Si(001)–SiO<sub>2</sub> interface, O atom (bonded to 2 Si at 1.61 to 1.65 Å with an angle of 153°; 3.5 Å from the defect's centre; 0.4 Å into the amorphous SiO2 from the interface) at a Si dangling bond (backed by three Si) (charge 0; spin moment 1 μB; 0.8 Å into the Si from the interface) in a stack; HSE06 ΔSCF (remark: atoms' shifts narrowly missed their lab check; one small model of the interface; the mean of any spin-split line); O 1s BE shift vs. the same atom without the defect: 0.00 eV
bare (110)-oriented tungsten surface, C atom (in C5H5Co; bonded to H, 2 C and Co; one of 5 alike) of the adsorbed product of the step CoCp2 → Co(C5H5)* + C5H5*, θ = 0.88 nm⁻²; PBEsol ΔSCF on r2SCAN+rVV10 geometries (remark: not checked against measurements; the product may have lower forms); work-function-corrected C 1s binding energy shift vs. C with 4 bonded H neighbours in CH<sub>4</sub> vapour (Φ of the adsorbate-free surface added): -1.37 eV